At the optB86b-vdW level, Pb₆STe₅ (P3̄m1, #164) (remark: doubtful) shows an electron band mass of 0.14 m0.
According to v2-sregTM, BeHgGeTe4 (I-4) has an electron band mass of 0.26 m0.
At the HSE06 hybrid DFT level, CaIn₂O₄ (P2₁/m, #11) shows an electron band mass of 0.33 m0.
According to r2SCAN meta-GGA, ordered Ba₁.₅Sr₀.₅GeTe₄ (Pm, #6) has an electron band mass of 0.52 m0.
According to r2SCAN meta-GGA, ordered Ga₀.₅Al₀.₅P₀.₂₅Sb₀.₇₅ (P3m1, #156) (remark: doubtful: the gap is so narrow that the bands may be inverted) has an electron band mass of 0.11 m0.
According to MS2, ordered Sr₀.₂₅Ca₀.₇₅O₂ (P2, #3) has an electron band mass of 1.12 m0.
At the vdW-DF3-opt2 level, ordered AgCa₀.₅Sr₀.₅Cl₃ (R3, #146) shows an electron band mass of 0.41 m0.
According to GGA-PBEsol, K₂SbO₃F (I4mm, #107) has an electron band mass of 0.45 m0.
At the r2SCAN meta-GGA level, Cs₂GeF₂Cl₄ (I4/mmm, #139) shows an electron band mass of 0.77 m0.
According to MS1, ordered ZnS₀.₂Te₀.₈ (I4̄m2, #119) has an electron band mass of 0.11 m0.
According to TASK, HgCd2STe2 (C2) has an electron band mass of 0.32 m0.
According to HSE12, Ag2HgGeTe4 (I-42m) has an electron band mass of 0.06 m0.
According to DFT-LDA, Pb₂HgSSe₂ (P3m1, #156) has an electron band mass of 0.11 m0.
According to HISS, ordered PbCdS₁.₅Te₀.₅ (R3m, #160) has an electron band mass of 0.74 m0.
At the LDA (VWN) level, TiGe₂O₆ (P3̄1m, #162) shows an electron band mass of 1.16 m0.
According to HLE17, Cu₂CdSiSe₂Te₂ (C2, #5) has an electron band mass of 0.14 m0.
According to GGA-PBEsol, CsMg₂Zn₂As₃ (Pmmm, #47) has an electron band mass of 0.13 m0.
According to TPSS, GaAl2B2P5 (R3m) has an electron band mass of 0.40 m0.
At the GGA-PBEsol level, ordered LiGaSe₀.₅S₀.₅Te (P1, #1) shows an electron band mass of 0.24 m0.
According to GGA-PBEsol, K2Li2SSe (P4mm) has an electron band mass of 0.30 m0.
According to r2SCAN-L, ordered Ga₀.₅Al₀.₅Sb (P2₁/m, #11) has an electron band mass of 0.20 m0.
At the M11-L level, LiAgS (F4̄3m, #216) shows an electron band mass of 0.18 m0.
At the MS-B86bl level, Sb₂GaN₂As (P3m1, #156) (remark: doubtful: the gap is so narrow that the bands may be inverted) shows an electron band mass of 0.14 m0.
At the r2SCAN meta-GGA level, Fr₃Cs₂HBr₄ (C2/m, #12) shows an electron band mass of 0.59 m0.